Calculated properties

Compound & Space group & Case & Method & Remark & Classical h⁺ capture barrier (CCD curve crossing, q$_{initial}$ = -1) [eV] \\
\hline
HfO2 & Pca21 & Si on Hf's site, net spin 0 μB at charge 0 and 1 μB at charge -1, in a metastable form at charge 0 & r2SCAN & such barriers missed their lab check, and real ones can be far lower & 1.93 \\